When GaAg$_{2}$ZnLa$_{4}$ (R3m) (R3m ordered phase, 25% dissimilar pairs) is calculated with BEEF-vdW (remark: doubtful: it includes the strain energy of another functional's geometry), the energy relative to the R$\bar{3}$m ordering with 100% unlike pairs is -9.370 meV per atom.
When FeCu2Al4 (R-3m) (R-3m order with 50% unlike pairs) is calculated with vdW-DF-cx (remark: doubtful: it includes the strain energy of another functional's geometry), the energy relative to the R$\bar{3}$m ordering with 100% unlike pairs is 51.21 meV per atom.
When Al$_{4}$PtCo$_{2}$ (R3m) (R3m ordered phase, 50% dissimilar pairs) is calculated with DFT (LDA) (remark: doubtful: it includes the strain energy of another functional's geometry), the energy relative to the R$\bar{3}$m ordering with 100% unlike pairs is -40.14 meV per atom.
When MnFeCo4Ga2 (R-3m) (R-3m order with 50% unlike pairs) is calculated with r²SCAN+rVV10 (remark: doubtful: it includes the strain energy of another functional's geometry), the energy relative to the R$\bar{3}$m ordering with 100% unlike pairs is 37.41 meV per atom.
When CuNi$_{5}$Sb$_{2}$ (R3m) (R3m ordered phase, 25% dissimilar pairs) is calculated with optPBE-vdW (remark: doubtful: it includes the strain energy of another functional's geometry), the energy relative to the R$\bar{3}$m ordering with 100% unlike pairs is 68.63 meV per atom.
We ran PET-OMat-S (machine-learned potential) on TiW2Mo4Al (R3m) (R3m order with 50% unlike pairs) and found that its energy relative to the R$\bar{3}$m ordering with 100% unlike pairs is 7.454 meV per atom.
We ran MS-PBEl on Sr4Pd2Au (R3m) (R3m order with 75% unlike pairs) (remark: doubtful: it includes the strain energy of another functional's geometry) and found that its energy relative to the R$\bar{3}$m ordering with 100% unlike pairs is -3.833 meV per atom.
We ran SG4 on TiNb2Ru4Al (R-3m) (R-3m order with 50% unlike pairs) (remark: doubtful: it includes the strain energy of another functional's geometry) and found that its energy relative to the R$\bar{3}$m ordering with 100% unlike pairs is 12.48 meV per atom.